Simulation summary

Within DFT-r2SCAN, cinnabar-type HgSe (constrained to the CdSe lattice) is found to have a mean distance to the nearest neighbour of 2.529 Å and a mean distance from the Hg site to its 4 nearest neighbours of 2.792 Å.
Within DFT-r2SCAN, CuAl<sub>3</sub> (Pm-3n) is found to have a density of states within about 0.2 eV of the Fermi level of 0.380 states/eV per atom.
Within DFT-HSE06, orthorhombic NiGe (Pnma) is found to have a lowest optical phonon at the zone centre (negative if imaginary) of 108.5 cm⁻¹.
Ba<sub>2</sub>BiNbO<sub>6</sub> (C2/m) was studied in r2SCAN+rVV10, where its formation energy equals -2.8 eV per atom.
ScInSe<sub>2</sub> (Amm2) was studied in DFT-HSE06, where its volume equals 23 Å³ per atom.
Within DFT-HSE06, La<sub>2</sub>AsO<sub>2</sub> (I4/mmm) (constrained to the Y<sub>2</sub>AsO<sub>2</sub> lattice) (remark: without LO-TO splitting) is found to have a highest zone-center phonon frequency of 544 cm⁻¹.
Within GFN1-xTB (tight binding), GaAl<sub>2</sub>PAs<sub>2</sub> (I-4m2) (remark: without LO-TO splitting) is found to have a highest zone-center phonon frequency of 390 cm⁻¹.
Within DFT (LDA), AgSnSb (F-43m) (remark: without LO-TO splitting) is found to have a highest zone-center phonon frequency of 115 cm⁻¹.